DFT results

Formula	System	Functional	Remark	Result
amorphous InGaZnO4 with a low mass density of 5.53 g cm⁻³	random atom, defect-free	LAK ΔSCF on r²SCAN geometries	not checked against measurements; a learned potential made the glass	ΔE_B(Ga 2p) relative to the Ga average in the defect-free film (mean of 16 sites) 0.01 eV; Ga 2p chemical shift with respect to the average Ga 2p binding energy in the defect-free film, lowest of 16 sites -0.71 eV; Ga 2p chemical shift with respect to the average Ga 2p binding energy in the defect-free film, highest of 16 sites 0.52 eV; site-to-site variation (1σ) in the Ga 2p core-level shift across 16 sites 0.31 eV; Ga 2p ⟨ΔE_b⟩ over the 13 sites with bonds to 4 O (zero at the mean Ga binding energy of the film without defects) 0.00 eV; Ga 2p ⟨ΔE_b⟩ over the 3 sites with bonds to 5 O (zero at the mean Ga binding energy of the film without defects) 0.05 eV
a-InGaO (In:Ga = 1:2)	Ga atom (with a share of the trapped electrons; neighbours O at 1.88, 1.97, 1.98 and 1.99 Å; nearest metal Ga at 2.72 Å; 1.74 Å from the defect) at an O vacancy (charge 0; the missing O was bonded to 1 In and 2 Ga; nearest metals Ga at 1.6 Å, Ga at 1.7 Å, In at 2.2 Å, In at 3.3 Å and Ga at 3.5 Å)	HSE06 ΔSCF on r²SCAN geometries	not checked against measurements; a learned potential made the glass	E_B(Ga 2p) − ⟨E_B(Ga 2p, defect-free film)⟩ -0.25 eV